{"formula": "Cu3Ni", "sg": "Pm-3m", "xc": "PW91", "remark": "doubtful: it includes the strain energy of another functional's geometry", "mixing energy relative to Cu and Ni in the Fm-3m structure [meV atom⁻¹]": 14.97}